First-principles data

When the (213) twin boundary in θ-CuAl2 is calculated with DFT (PBEsol) (remark: not checked against measurements; may depend on the cell's size), the W$_{sep}$ (work of separation) is 2.42 J/m².
When an O atom (bonded to 2 In and 2 Zn; 2.92 Å from the defect) at an O vacancy (charge +2; the missing O was bonded to 2 Ga and 1 Zn; nearest metals Zn at 2.2 Å, Ga at 2.3 Å, Ga at 2.6 Å, Zn at 3.3 Å and Zn at 3.5 Å) in In-Ga-Zn oxide (amorphous, 1:2:1 metal atomic ratio) is calculated with HSE06 on r2SCAN geometries (remark: such values missed their lab check; a learned potential made the glass), the C_Q (e²qQ/h) of ¹⁷O is 1.95 MHz.
When a Ga atom (bonded to 5 O; to 4 O without the defect; 3.93 Å from the defect) at interstitial H (charge -1; as a hydroxyl; nearest metals Zn at 2.4 Å, In at 2.6 Å, In at 2.6 Å, Zn at 2.8 Å and In at 3.2 Å) in InGaZnO$_4$ in the amorphous phase is calculated with r2SCAN meta-GGA (remark: such values missed their lab check; a learned potential made the glass; it may ionize in a larger cell; metals trap two of the electrons, and in HSE06 such forms are almost never as stable as charge +1; includes a lasting rearrangement of the glass; the sign means little, as η is near 1), the NQCC C_Q for Ga-71 is -17.2 MHz and the asymmetry parameter of the nuclear quadrupole interaction is 0.93.
We ran HSE06-D3(BJ)//r2SCAN+rVV10 on the reaction O-SiMe2(NMe2)* + H2 → O-SiHMe2* + HNMe2 (co-reactant's ligand exchange; following O-H* + SiMe2(NMe2)2 → O-SiMe2(NMe2)* + HNMe2; the grafted Si is bonded to one O of the surface) on α-cristobalite SiO$_2$(101) surface with a single-silanol density of 4.9 nm⁻² (surface supercell of 1.63 nm²) (remark: r2SCAN+rVV10 missed its lab check on barriers) and found that its transition-state energy relative to the adsorbed state is 2.05 eV, its TS energy vs. separated reactants is 1.96 eV and its reverse activation barrier measured from the adsorbed final state is 1.35 eV.
When the gas-phase reaction InF(OH)2 → In(OH)2 + F is calculated with PBE0-D3(BJ), the In-F bond distance to the departing ligand in the reactant complex is 1.953 angstrom, the total Wiberg-Mayer bond order to the leaving ligand is 0.60, the compliance-based force constant of the bond that breaks is 320 N/m, the atoms-in-molecules (AIM) charge on the leaving ligand in the reactant is -0.74 e and the electronic dissociation energy to unrelaxed fragments is 446 kJ/mol.
We ran ωB97M-V//ωB97X-D3(BJ) on the gas-phase dissociation MoO2Me → MoO2 + CH3 (remark: not checked against measurements) and found that its bond dissociation energy at 0 K is 3.00 eV.
We ran ωB97X-D3(BJ) on gaseous SnCl3Br⁻ (doublet, anion of: bromotrichlorotin) and found that its vibrational zero-point energy is 0.092 eV, its min. harmonic vib. freq. is 42 cm⁻¹ and its highest harmonic frequency is 330 cm⁻¹.
When CHF$_3$ on rutile TiO$_2$(110) with a chlorinated surface of 2.6 terminal and 2.6 bridging Cl per nm² (molecularly adsorbed at 0.87 per nm²) is calculated with HSE06-D3//r2SCAN+rVV10 (remark: not checked against measurements; depends on the slab's thickness), the binding energy to the surface (negative if bound) is -0.51 eV.
We ran r2SCAN + defect scattering theory on Cu on Al's site in CuAl (C2/m) (the 2d Al site, cell with β = 125°) (remark: not checked against measurements) and found that its average residual resistivity per at.% over crystal directions, dilute limit is 2.88 μΩ cm per at.%, its residual resistivity increase per at.% of defects along [100], dilute limit is 3.64 μΩ cm per at.%, its dilute-limit defect resistivity per at.% for current along b is 2.32 μΩ cm per at.% and its Δρ$_0$,c per at.% in the dilute limit is 2.55 μΩ cm per at.%.
We ran HSE06 hybrid DFT on an O atom (bonded to 2 Si at 1.62 Å with an angle of 126°; 2.5 Å from the defect's centre; 2.5 Å into the amorphous SiO2 from the Si/SiO2 interface at the channel's upper face) at an O vacancy (charge 0; 2.5 Å into the amorphous SiO2 from the Si/SiO2 interface at the channel's upper face) in a stack of HfO2/SiO2 on Si(110) (remark: one small model of the interface) and found that its q_O (IAO, ground state) is -0.92 e.
When gaseous Al(nPr)Cl (name: chloro(propyl)aluminium) is calculated with ωB97X-D3(BJ), the Hirshfeld charge q(Al) is 0.37 e, the Hirshfeld charge on the propyl ligand is -0.14 e, the Hirshfeld charge q(Cl) is -0.23 e, the Hirshfeld spin population on the Al atom is 0.75, the Hirshfeld spin population on the propyl ligand is 0.17 and the Hirshfeld spin population on the Cl atom is 0.08.
When a $\mathrm{Sb_{N}}$ center in beta-silicon nitride (P6$_3$/m) (net charge +2, on the nitrogen lattice site with 3 N–Si bonds of 1.73 Å) is calculated with r2SCAN meta-GGA, the ⟨q$_{Bader}$⟩ over 3 Si atoms at 3.6 Å from the defect centre is 3.08 e.